| Formula | Symmetry | Case | Method | Remark | Result |
|---|---|---|---|---|---|
| amorphous InGaZnO4 of low density (5.53 g/cm³) | - | O atom (neighbours Ga at 1.87 Å (which has 4 O), Zn at 1.96 Å (4 O), Zn at 2.02 Å (4 O), Zn at 2.07 Å (4 O)), defect-free, quenched sample 7 | HSE06 ΔSCF on r2SCAN geometries | not checked against measurements; a learned potential made the glass | XPS chemical shift ΔE<sub>b</sub> of the O 1s level relative to its mean in the defect-free film 0.68 eV |
| dried a-SiO<sub>2</sub> with strained, exposed Si atoms and 1.4 free OH groups per nm² | - | O atom (in CO2; bonded to C; accepting an H bond from O) of reacted CO2 (inserted into a surface Si-O bond), coverage 0.69 per nm² | PBEsol ΔSCF on r2SCAN+rVV10 geometries | not checked against measurements; one small patch, and a learned potential made the glass; the surface is metastable, as it has a lower form; other products may be lower | O 1s core-electron binding energy shift (ΔCEBE) relative to O bound to C in an isolated CO<sub>2</sub> molecule -3.37 eV |
| all-amorphous Al<sub>2</sub>O<sub>3</sub>-on-In<sub>3</sub>GaZn<sub>2</sub>O<sub>8</sub> stack | - | O atom (bonded to 1 H at 1.02 Å and 2 In at 2.09 to 2.29 Å; bonded to the added H; 0.9 Å into the amorphous In3GaZn2O8 from the interface) at an O vacancy with added 2 H (charge +4; 2.0 Å into the amorphous In3GaZn2O8 from the interface) in a stack | HSE06 ΔSCF | atoms' shifts narrowly missed their lab check; one small model of the interface; includes a wider rearrangement of the stack; the passivant doesn't stay bonded at the defect | change in the same atom's O 1s binding energy on introducing the defect 2.57 eV |
| hydroxylated (-111) surface of monoclinic HfO<sub>2</sub> with 2.3 terminal and 2.3 bridging OH groups per nm² | - | O atom (bonded to C and Si, and to Hf of the surface; one of 2 alike) of intact adsorbed Si(nPr)(OMe)3, coverage 0.76 per nm² | r2SCAN ΔSCF on r2SCAN+rVV10 geometries | not checked against measurements | core-level O 1s binding-energy shift (relative to O bonded to C and Si in gaseous Si(nPr)(OMe)3) -0.82 eV; initial-state part of the O 1s shift (relative to O bonded to C and Si in gaseous Si(nPr)(OMe)3) 0.80 eV; final-state (screening) part of the O 1s shift (relative to O bonded to C and Si in gaseous Si(nPr)(OMe)3) -1.62 eV |
| alpha-aluminium oxide | - | In at the Al position, charge 0, atom: O with 3 Al at 1.82 to 1.97 Å and 1 In at 2.02 Å, 2.0 Å from the defect | HSE06 ΔSCF on r2SCAN geometries | such values missed their lab check | change in oxygen 1s binding energy from its perfect-crystal value 0.01 eV |
| (001)-oriented monoclinic HfO<sub>2</sub> on amorphous SiO<sub>2</sub> | - | O atom (bonded to 1 Si at 1.71 Å and 2 Hf at 2.08 to 2.12 Å; 2.0 Å from the defect's centre; 0.1 Å into the monoclinic HfO2 from the interface) at an O vacancy (charge -1; spin moment 1 μB; 0.2 Å into the monoclinic HfO2 from the interface) in a stack | r2SCAN ΔSCF on HSE06 geometries | atoms' shifts narrowly missed their lab check; one small model of the interface; the mean of any spin-split line | O 1s XPS chemical shift from the mean line inside the monoclinic HfO<sub>2</sub> layer of the defect-free stack -0.15 eV |
| bare cubic TaN(100), distorted | - | O atom (bonded to Ta of the surface) of reacted N2O (split into N2 (on Ta) and O (on Ta)), coverage 0.65 per nm² | PBEsol ΔSCF on r2SCAN+rVV10 geometries | not checked against measurements; the thin slab distorts; the surface is metastable, as it has a lower form; the slab is probably too thin, so it may be 0.4 eV off; other products may be lower | ΔBE(O 1s) vs. O bonded to N in N<sub>2</sub>O(g) (adsorbate-free surface work function Φ added) -8.23 eV |
| In-Ga-Zn oxide (amorphous, 2:2:1 metal atomic ratio) | - | O atom (neighbours Ga at 1.90 Å (which has 3 O), In at 2.14 Å (5 O), In at 2.14 Å (5 O); 2.89 Å from the defect) at interstitial H (charge -1; as H on metal; nearest metals Ga at 1.6 Å, In at 2.5 Å, Zn at 3.3 Å, Zn at 3.3 Å and In at 3.3 Å) | HSE06 ΔSCF on r2SCAN geometries | not checked against measurements; a learned potential made the glass; usually not the lowest form at this charge; without the cell's charged background, about 0.2 eV higher per unit of positive charge | XPS chemical shift ΔE<sub>b</sub> of the O 1s level relative to its mean in the defect-free film -0.42 eV |
| In-Ga-Zn oxide (amorphous, 2:1:3 metal atomic ratio) | - | O atom (of a hydroxyl; neighbours Zn at 2.03 Å (which has 4 O), In at 2.16 Å (5 O), In at 2.41 Å (6 O); H at 1.019 Å; 1.02 Å from the defect) at interstitial H (charge +1; as a hydroxyl; nearest metals Zn at 2.4 Å, Zn at 2.4 Å, In at 2.7 Å, In at 2.8 Å and In at 2.8 Å) | r2SCAN ΔSCF | a learned potential made the glass; without the cell's charged background, about 0.2 eV higher per unit of positive charge | XPS chemical shift ΔE<sub>b</sub> of the O 1s level relative to its mean in the defect-free film 0.87 eV |
| amorphous In-Zn mixed oxide with a molar In-to-Zn ratio of 1:2 | - | O atom (of those within 4 Å) whose 1s level changes most at an O vacancy holding one H (charge +1) | HSE06 ΔSCF on r2SCAN geometries | not checked against measurements; a learned potential made the glass; without the cell's charged background, about 0.2 eV higher per unit of positive charge; some sites include a lasting rearrangement of the glass | O 1s core-level shift (CLS) averaged over 6 sites and referenced to the mean O binding energy in the defect-free film 0.13 eV; E<sub>b</sub>(O 1s, lowest of 6 sites) − E<sub>b</sub>(O 1s, defect-free film mean) -0.20 eV; ΔBE(O 1s) relative to the O mean in the defect-free film (max of 6 sites) 0.47 eV |
| pristine Rh(111) | - | O atom (bonded to O, and to Rh of the surface; one of 2 alike) of intact adsorbed O3, coverage 1.01 per nm² | r2SCAN ΔSCF on r2SCAN+rVV10 geometries | not checked against measurements; at best metastable, as a reacted form is lower | O 1s binding energy shift relative to O bonded to O in gas-phase O<sub>3</sub>, after adding the work function of the adsorbate-free surface -6.18 eV; initial-state component of the O 1s binding-energy shift with respect to O bonded to one other O in the free O<sub>3</sub> molecule (vacuum-referenced by adding the adsorbate-free surface's work function) -1.24 eV; core-hole relaxation part of the work-function-corrected ΔE<sub>B</sub>(O 1s) w.r.t. O bound to a neighbouring O in gas-phase O<sub>3</sub> (adsorbate-free surface's φ added) -4.94 eV |
| In-Ga-Zn oxide (amorphous, 4:1:1 metal atomic ratio) | - | O atom (of a hydroxyl; neighbours Zn at 2.04 Å (which has 4 O), In at 2.15 Å (6 O), In at 2.18 Å (6 O); H at 1.023 Å; 1.02 Å from the defect) at interstitial H (charge -1; as a hydroxyl; nearest metals In at 2.4 Å, Zn at 2.6 Å, In at 2.8 Å, In at 2.8 Å and In at 3.1 Å) | LAK ΔSCF on r2SCAN geometries | a learned potential made the glass; metals trap two of the electrons, and in HSE06 such forms are almost never as stable as charge +1; includes a lasting rearrangement of the glass; without the cell's charged background, about 0.2 eV higher per unit of positive charge | XPS chemical shift ΔE<sub>b</sub> of the O 1s level relative to its mean in the defect-free film 0.64 eV |
| Al<sub>2</sub>O<sub>3</sub>/Al<sub>0.25</sub>Ga<sub>0.75</sub>N(0001) | - | O atom (bonded to 2 Al at 1.78 to 1.96 Å and 1 Ga at 1.94 Å; 1.1 Å into the amorphous Al2O3 from the interface at the Ga face (0001) of Al0.25Ga0.75N) in a stack | PBEsol ΔSCF on HSE06 geometries | atoms' shifts narrowly missed their lab check; one small model of the interface; the glass has partly ordered | ΔBE(O 1s) vs. the amorphous Al<sub>2</sub>O<sub>3</sub> interior mean -0.01 eV; initial-state O 1s core-level shift with respect to the average line position inside the a-Al<sub>2</sub>O<sub>3</sub> 0.48 eV; electronic relaxation contribution to the O 1s BE shift from the average over interior oxygen atoms of the amorphous Al<sub>2</sub>O<sub>3</sub> -0.49 eV |
| SiO<sub>2</sub>/Si(001) (model 3) | - | O atom (bonded to 2 Si at 1.61 to 1.68 Å with an angle of 134°; 3.3 Å from the defect's centre; 0.8 Å into the amorphous SiO2 from the interface) at a Si dangling bond (backed by three Si) (charge -1; 0.6 Å into the Si from the interface) in a stack | HSE06 ΔSCF | atoms' shifts narrowly missed their lab check; one small model of the interface | change in the same atom's O 1s binding energy on introducing the defect -0.59 eV |
| a-HfO<sub>2</sub> between two TiN(001) contacts (5.2 extra O/nm²) | - | O atom (bonded to 4 Hf at 2.03 to 2.54 Å; 0.2 Å from the defect's centre; 4.2 Å into the amorphous HfO2 from the electrode's outer plane) at an O vacancy (4.2 Å into the amorphous HfO2 from the electrode's outer plane) in a stack | PBEsol ΔSCF on r2SCAN geometries | atoms' shifts narrowly missed their lab check; one small model of the interface; the stack has a lower, rebuilt form; includes a wider rearrangement of the stack; atoms move off their sites; the defect has rebonded away from its first site; the shift's zero is unsure by a few tenths of an eV | O 1s core-level shift relative to the mean binding energy 3 to 5.5 Å from the metal in defect-free amorphous HfO<sub>2</sub> 0.37 eV; O 1s initial-state BE shift relative to the average for atoms between 3 and 5.5 Å from the metal in pristine amorphous HfO<sub>2</sub> 0.33 eV; O 1s ΔBE, final-state part (ref. mean line 3–5.5 Å from the metal in defect-free a-HfO<sub>2</sub>) 0.04 eV |
| TiN(111), with a full layer of O in the places of the next N, and H on one O in three | - | O atom (in HO2; bonded to O, and to Ti of the surface) of reacted O2 (turned into HO2 (with H from the slab, on Ti)), coverage 1.08 per nm² | r2SCAN ΔSCF on r2SCAN+rVV10 geometries | not checked against measurements; an idealized termination; other products may be lower | ΔBE(O 1s) vs. O bonded to 2 H in gas-phase H<sub>2</sub>O, after adding the work function Φ of the adsorbate-free surface -4.63 eV; initial-state O 1s binding energy shift (vs. O bound to 2 H in gaseous H<sub>2</sub>O, work function of the adsorbate-free surface added) 1.14 eV; O 1s binding-energy shift due to final-state effects, relative to oxygen bonded to 2 hydrogen atoms in gaseous H<sub>2</sub>O, after adding the work function of the surface without adsorbates -5.77 eV |
| am-In<sub>2</sub>O<sub>3</sub> | - | O atom (neighbours In at 2.06 Å (which has 4 O), In at 2.21 Å (4 O), In at 2.24 Å (5 O); 2.84 Å from the defect) at an O vacancy (charge 0; the missing O was bonded to 3 In; nearest metals In at 1.7 Å, In at 2.0 Å, In at 2.6 Å, In at 3.8 Å and In at 3.8 Å) | r2SCAN ΔSCF | not checked against measurements; a learned potential made the glass; it may ionize in a larger cell | XPS chemical shift ΔE<sub>b</sub> of the O 1s level relative to its mean in the defect-free film -0.17 eV |
| amorphous SiO<sub>2</sub> on (-201) β-Ga<sub>2</sub>O<sub>3</sub> | - | O atom (bonded to 2 Si at 1.60 Å with an angle of 140°; 6.0 Å into the amorphous SiO2 from the interface) in a stack | PBEsol ΔSCF on HSE06 geometries | atoms' shifts narrowly missed their lab check; one small model of the interface; includes this model's interface dipole | O 1s photoemission peak shift on the binding-energy scale, measured from the mean position inside the β-Ga<sub>2</sub>O<sub>3</sub> 1.22 eV; initial-state part of the O 1s shift (relative to the mean line inside the β-Ga2O3) -0.36 eV; final-state (screening) part of the O 1s shift (relative to the mean line inside the β-Ga2O3) 1.58 eV |
| amorphous In-Ga-Zn oxide (In:Ga:Zn = 1:3:2) | - | O atom (neighbours Ga at 1.83 Å (which has 4 O), Ga at 1.84 Å (4 O)), defect-free, quenched sample 3 | HSE06 ΔSCF on r2SCAN geometries | not checked against measurements; a learned potential made the glass | XPS chemical shift ΔE<sub>b</sub> of the O 1s level relative to its mean in the defect-free film -0.36 eV |
| amorphous Ga-Zn oxide (Ga:Zn = 1:1) | - | O atom (neighbours Ga at 1.83 Å (which has 4 O), Ga at 1.83 Å (4 O), Zn at 2.05 Å (5 O)), defect-free, quenched sample 1 | r2SCAN ΔSCF | not checked against measurements; a learned potential made the glass | XPS chemical shift ΔE<sub>b</sub> of the O 1s level relative to its mean in the defect-free film 0.09 eV |
| nitrided SiO<sub>2</sub> on the (0001) and (000-1) faces of 4H-SiC | - | O atom (bonded to 2 Si at 1.62 to 1.63 Å with an angle of 124°; 0.9 Å into the amorphous SiO2 from the interface at the Si face (0001) of 4H-SiC) in a stack | PBEsol ΔSCF on HSE06 geometries | atoms' shifts narrowly missed their lab check; one small model of the interface | ΔBE(O 1s) vs. the amorphous SiO<sub>2</sub> interior mean -0.81 eV; initial-state O 1s core-level shift with respect to the average line position inside the a-SiO<sub>2</sub> -0.08 eV; electronic relaxation contribution to the O 1s BE shift from the average over interior oxygen atoms of the amorphous SiO<sub>2</sub> -0.73 eV |
| In-Ga-Zn oxide (amorphous, 10:1:1 metal atomic ratio) | - | O atom (neighbours Ga at 1.81 Å (which has 4 O), In at 2.18 Å (7 O), In at 2.21 Å (6 O), In at 2.63 Å (5 O); 2.59 Å from the defect) at interstitial H (charge -1; as H on metal; nearest metals In at 1.9 Å, In at 2.0 Å, Ga at 2.8 Å, Ga at 3.0 Å and In at 3.1 Å) | LAK ΔSCF on r2SCAN geometries | not checked against measurements; a learned potential made the glass; usually not the lowest form at this charge; without the cell's charged background, about 0.2 eV higher per unit of positive charge | XPS chemical shift ΔE<sub>b</sub> of the O 1s level relative to its mean in the defect-free film 0.10 eV |
| all-amorphous Al<sub>2</sub>O<sub>3</sub>-on-InGa<sub>3</sub>Zn<sub>2</sub>O<sub>8</sub> stack | - | O atom (bonded to 1 Al at 1.81 Å, 1 Ga at 1.89 Å and 1 Zn at 1.95 Å; 3.0 Å from the defect's centre; 0.2 Å into the amorphous InGa3Zn2O8 from the interface) at interstitial H (charge +1; 0.7 Å into the amorphous InGa3Zn2O8 from the interface) in a stack | r2SCAN ΔSCF on HSE06 geometries | atoms' shifts narrowly missed their lab check; one small model of the interface; includes a wider rearrangement of the stack | change in the same atom's O 1s binding energy on introducing the defect 1.52 eV |
| wurtzite gallium mononitride | #186 | O at the N position neighboring H in an interstitial position, charge 0, atom: O with 4 Ga at 1.92 to 2.13 Å, part of the defect | HSE06 ΔSCF on r2SCAN geometries | such values missed their lab check | O 1s XPS chemical shift vs. O on the N site (q = +1) -1.11 eV |
| beta-gallia | - | Mg at the Ga position neighboring H in an interstitial position, charge 0, on the Ga site with 6 O at 1.94 to 2.07 Å, atom: O with 1 H at 0.98 Å, 2 Ga at 1.91 to 2.09 Å and 1 Mg at 2.19 Å, 1.0 Å from the defect | PBEsol ΔSCF on r2SCAN geometries | such values missed their lab check | oxygen 1s core-electron binding energy minus its value at the same site in the defect-free lattice 1.86 eV; O 1s core-level binding energy shift relative to the average over O sites in the perfect crystal 1.64 eV |
| rutile GeO2 | P42/mnm | Al on Ge's site next to interstitial H, charge 0, atom: O with 1 H at 0.99 Å, 1 Al at 1.99 Å and 2 Ge at 1.99 to 2.03 Å, 1.0 Å from the defect | PBEsol ΔSCF on r2SCAN geometries | such values missed their lab check | change in oxygen 1s binding energy from its perfect-crystal value 1.62 eV |
| amorphous In-Ga-Zn oxide (In:Ga:Zn = 1:1:2) | - | O atom (neighbours Zn at 1.84 Å (which has 4 O), Zn at 1.98 Å (4 O), Zn at 2.03 Å (4 O), In at 2.24 Å (5 O); 2.6 Å from the defect) at an O vacancy holding two H (charge 0; as two H on metals; the missing O was bonded to 2 In and 2 Zn; nearest metals Zn at 2.1 Å, Zn at 2.2 Å, In at 2.2 Å, In at 2.5 Å and Zn at 3.5 Å) | LAK ΔSCF on r2SCAN geometries | not checked against measurements; a learned potential made the glass | XPS chemical shift ΔE<sub>b</sub> of the O 1s level relative to its mean in the defect-free film -0.42 eV |
| all-amorphous Al<sub>2</sub>O<sub>3</sub>-on-InGaZnO<sub>4</sub> stack | - | O atom (bonded to 1 Ga at 1.92 Å, 2 Zn at 1.99 to 2.17 Å and 1 In at 2.29 Å; 2.4 Å from the defect's centre; 5.0 Å into the amorphous InGaZnO4 from the interface) at an O vacancy (charge +2; 6.4 Å into the amorphous InGaZnO4 from the interface) in a stack | r2SCAN ΔSCF on HSE06 geometries | atoms' shifts narrowly missed their lab check; one small model of the interface; includes a wider rearrangement of the stack; atoms move off their sites; the defect has rebonded away from its first site | change in the same atom's O 1s binding energy on introducing the defect 1.16 eV |
| o-HfO<sub>2</sub>(100) on a-Al<sub>2</sub>O<sub>3</sub> | - | O atom (bonded to 2 Al at 1.87 to 1.92 Å and 2 Hf at 2.17 to 2.21 Å; 0.4 Å into the orthorhombic HfO2 from the interface) in a stack | HSE06 ΔSCF | atoms' shifts narrowly missed their lab check; one small model of the interface | shift in oxygen 1s binding energy from the average for atoms inside the orthorhombic-phase HfO<sub>2</sub> 0.61 eV |
| HfO2 on Si(001) | - | O atom (bonded to 2 Si at 1.59 to 1.67 Å with an angle of 144°; 1.6 Å from the defect's centre; 0.2 Å into the Si from the interface) at a Si dangling bond (backed by two Si and one O) (charge +1; 1.1 Å into the Si from the interface) in a stack | HSE06 ΔSCF | atoms' shifts narrowly missed their lab check; one small model of the interface | change in the same atom's O 1s binding energy on introducing the defect 0.70 eV |
| amorphous In-Ga mixed oxide with a molar In-to-Ga ratio of 1:1 | - | O atom (of a hydroxyl; neighbours In at 2.26 Å (which has 6 O), In at 2.28 Å (5 O), In at 2.33 Å (6 O); H at 0.980 Å; 0.98 Å from the defect) at interstitial H (charge +1; as a hydroxyl; nearest metals In at 2.7 Å, In at 2.7 Å, Ga at 2.8 Å, In at 2.8 Å and In at 2.9 Å) | LAK ΔSCF on r2SCAN geometries | a learned potential made the glass; includes a lasting rearrangement of the glass; without the cell's charged background, about 0.2 eV higher per unit of positive charge | XPS chemical shift ΔE<sub>b</sub> of the O 1s level relative to its mean in the defect-free film 1.54 eV |
| amorphous In-Zn mixed oxide with a molar In-to-Zn ratio of 1:3 | - | O atom (of a hydroxyl; neighbours Zn at 1.97 Å (which has 5 O), In at 2.10 Å (6 O); H at 1.011 Å; 1.01 Å from the defect) at interstitial H (charge +1; as a hydroxyl; nearest metals Zn at 2.3 Å, In at 2.5 Å, Zn at 2.7 Å, Zn at 2.7 Å and Zn at 2.8 Å) | r2SCAN ΔSCF | a learned potential made the glass; includes a lasting rearrangement of the glass; without the cell's charged background, about 0.2 eV higher per unit of positive charge | XPS chemical shift ΔE<sub>b</sub> of the O 1s level relative to its mean in the defect-free film 0.79 eV |